First-principles data

Crystal; Space group; System; Functional; Remark; Result
TaH2; Fm-3m; (111) surface, 10.4 Å film; HSE06; doubtful: it includes the strain energy of another functional's geometry; surface energy 1.10 J/m2
Rh-Co-Ga compound Rh₄CoGa₅; P4/mmm; -; PET-OMat-S (machine-learned potential); -; formation energy -0.58 eV/atom